First-principles data

amorphous InGaZnO$_4$ generated with a cooling rate of 3 K/ps, H atom (of a hydroxyl; nearest O at 0.984 and 1.74 Å; its O has Zn at 1.99 Å (which has 5 O), Zn at 2.00 Å (4 O), In at 2.24 Å (7 O)) at interstitial H (charge -1; as a hydroxyl; nearest metals Ga at 2.4 Å, Zn at 2.5 Å, Zn at 2.6 Å, In at 2.7 Å and In at 2.8 Å); HSE06 on r2SCAN geometries (remark: such values missed their lab check, which had only other elements; a learned potential made the glass; metals trap two of the electrons, and in HSE06 such forms are almost never as stable as charge +1; includes a lasting rearrangement of the glass); C_Q (e²qQ/h) of ²H 0.227 MHz; EFG tensor asymmetry 0.03